{"formula": "(111) CaF2", "case": "reaction Ca* + 2 F* + pyridine(g) → Ca vacancy + CaF2(py)(g) (py = pyridine) at a top Ca atom (originally bonded to 7 F), cell area 1.52 nm²", "xc": "rev-vdW-DF2//r2SCAN+rVV10", "remark": "not checked against measurements", "overall reaction energy per atom removed [eV]": 4.87}